trigonal Cd₂MgS₃ (P3m1)
functional: GW (G0W0 from PBE)
calculated smallest direct gap: 2.518 eV

orthorhombic CsPSSe₂ (Immm), uniaxial [100] strain of +0.8%
functional: DFT-HSE06
lowest optical phonon at the zone centre (negative if imaginary): 28.97 cm⁻¹

BeZnTe2 (I-42d)
functional: DFT-HSE06
remark: doubtful: it includes the strain energy of another functional's geometry
formation energy: -0.54 eV/atom

rhombohedral ReSrF₆ (R-3)
functional: DD-RSH-CAM
calculated band gap: 8.99 eV

orthorhombic CaNa₂Cl₄ (Cmmm)
functional: DFT-PBEsol
static dielectric constant: 5.4

CN (Pnnm), +0.8% biaxial strain in the (010) plane
functional: RS-DDH
calculated band gap: 5.42 eV

K2Rb2SeTe (R3m)
functional: mBEEF
remark: doubtful
hole mass (harmonic mean over directions): 3.110 m_e

orthorhombic Ge₂Pb₅C (Pmm2)
functional: HISS
remark: doubtful: it relaxed to a cell whose proportions differ from the given one's by over 8%; without LO-TO splitting
highest zone-center phonon: 716 cm-1

rhombohedral Cu₃Pd₄ (R3)
functional: SevenNet-0 (machine-learned potential)
elastic constant C44: 27.95 GPa
Poisson's ratio (Hill average): 0.406
longitudinal speed of sound in a polycrystal: 4.370 km/s
transverse speed of sound in a polycrystal: 1.736 km/s
elastic Debye temperature: 242.9 K

rhombohedral MnCr₃Hf₂ (R-3m)
functional: DFT-r2SCAN
lowest optical phonon at the zone centre (negative if imaginary): 162.2 cm⁻¹

trigonal Al₅InAsSb₅ (P3m1), (11-20) in-plane biaxial strain of -1.5%
functional: DFT-HSE06
calculated smallest direct gap: 1.148 eV
energy relative to the unstrained cell: 4.884 meV/atom
mean in-plane stress, positive in tension: -1.806 GPa

Ba2Cu3AgO4 (C2/m), +2% uniaxial strain along [010], other dimensions held
functional: AM05
calculated smallest direct gap: 1.494 eV

anti-ThCr2Si2-type BiLa₂O₂
functional: HSE12s
volume: 23.6 Å³/atom

θ-TaN, (10-10) in-plane biaxial strain of -0.75%
functional: DFT-r2SCAN
density of states within about 0.2 eV of the Fermi level: 0.026 states/eV per atom
energy relative to the unstrained cell: 3.144 meV/atom
mean in-plane stress, positive in tension: -6.356 GPa

orthorhombic Bi₂ZnCaBa (Cmc2₁)
functional: DFT-r2SCAN
formation energy: -0.88 eV/atom

orthorhombic Sc₂S₃ (Pnma)
functional: r2SCAN+D3(BJ)-ATM
formation energy: -2.19 eV/atom
experiment: Sc2S3 (Fddd): formation enthalpy -1171.5 kJ/mol (298 K)

tetragonal Au₃GeS₄ (I-42m)
functional: DFT-r2SCAN
formation energy: -0.04 eV/atom

tetragonal Pt₃YP (I4mm)
functional: r2SCAN+SOC
density of states within about 0.2 eV of the Fermi level: 0.366 states/eV per atom

monoclinic SnAg₂MgSe₃Te (Cm)
functional: r2SCAN+SOC
hole mass (harmonic mean over directions): 0.179 m_e

rhombohedral BaB₂GeO₆ (R-3)
functional: DFT (LDA)
electron effective mass: 1.24 m_e

trigonal Zn₂STe (P3m1)
functional: Stillinger-Weber (force field)
volume: 24.1 Å³/atom

trigonal InPbCsCl₆ (P312), uniaxial [11-20] strain of -1.6%
functional: DFT-PBEsol
calculated band gap: 3.31 eV

triclinic Hf₃SeS₄Te (P1)
functional: rev-vdW-DF2
energy of mixing from Hf3Se5Te and Hf3S5Te in the R3 structure: 0.015 meV/atom

tetragonal MgCsRbBr₂Cl₂ (I4mm)
functional: DFT-r2SCAN
static dielectric constant: 6.6

Ba3SrZn2As2Sb2 (Pm)
functional: DFT (LDA)
calculated band gap: 0.17 eV

trigonal WVS₃Se (P3m1), keeping the TaWS₃Se lattice
functional: PBEsol+DMFT
calculated band gap: 0.00 eV

triclinic InSeS₂ (P1)
functional: DFT (LDA)
energy of mixing from InSe3 and InS3 in the P1 structure: 4.156 meV/atom

triclinic Rb₃CsH₄Se₄ (P1)
functional: DFT-r2SCAN
longitudinal speed of sound in a polycrystal: 2.343 km/s
transverse speed of sound in a polycrystal: 1.202 km/s
elastic Debye temperature: 128.0 K

monoclinic Al₄TeSe₂S (Pm)
functional: HSE06+D3(BJ)
calculated band gap: 1.60 eV

Si7C (P-4m2)
functional: optB88-vdW
volume: 18.1 Å³/atom

InB2P2Sb (P3m1)
functional: PET-OMat-S (machine-learned potential)
bulk modulus: 85 GPa

tetragonal PtNiSc₂Sb₂ (P-4m2)
functional: DFT-r2SCAN
volume: 20.2 Å³/atom